First-principles data

Calculations on single Pt atom on freestanding 1H-MoS2 monolayer with one S vacancy in the top S layer with RPBE on r2SCAN+rVV10 geometries (remark: not checked against measurements; assumes that the spin changes freely) yield a through-sheet diffusion barrier from above, starting at the landing site of 5.88 eV and an activation energy for passing through the sheet from below, starting from the landing site of 3.48 eV.